Calculated properties

β-SiC, Vac_C-H_i complex, 3C polytype, charge 0, spin 1/2, about C2v symmetry, nucleus: C with 4 Si at 1.89 Å, 1.89 Å from the atom with the most spin, mean of 2 alike / HSE06 / A_iso(¹³C) 26.5 MHz / b(¹³C) (where A∥ = a + 2b) 4.61 MHz / spin-up minus spin-down electron count in the atom's Voronoi cell 0.051 electrons / Ns↑ − Ns↓ in the atom's PAW sphere 0.004 electrons / p-projected spin magnetization within the atom's PAW sphere 0.022 electrons
diamond (C), point defect O_C, charge +1, spin 1/2, about C3v symmetry, nucleus: C with 4 C at 1.53 to 1.55 Å, 2.32 Å from the atom with the most spin, mean of 3 alike / HSE06 / A_iso(¹³C) 39.4 MHz / b(¹³C) (where A∥ = a + 2b) 4.63 MHz / spin-up minus spin-down electron count in the atom's Voronoi cell 0.038 electrons / Ns↑ − Ns↓ in the atom's PAW sphere 0.006 electrons / p-projected spin magnetization within the atom's PAW sphere 0.022 electrons
diamond cubic Si (Fd-3m), Sb on Si's site next to interstitial C, charge 0, spin 1/2, about Cs symmetry, nucleus: C with 3 Si at 1.77 to 1.80 Å, part of the defect, 1.77 Å from the atom with the most spin / HSE06 (remark: rough, as it's sensitive to the k-mesh) / A_iso(¹³C) 1.78 MHz / b(¹³C) (where A∥ = a + 2b) 1.74 MHz